Simulation summary

Q: What does DFT-PBEsol give for KAsHf2O6 (space group Amm2) (at 6 GPa)?
A: The effective mass of electrons is 1.10 m_e.

Q: What does SCAN+rVV10 give for MgBeZn4Se6 (space group P3m1)?
A: The effective mass of electrons is 0.15 m_e.

Task: estimate the MS0 result for CsMoBr6 (space group R-3m) (remark: doubtful).
Answer: effective mass of electrons 1.68 m_e

Task: estimate the DFT (LDA) result for monoclinic C$_2$H$_6$Hg (space group P2$_1$/c).
Answer: effective mass of electrons 1.37 m_e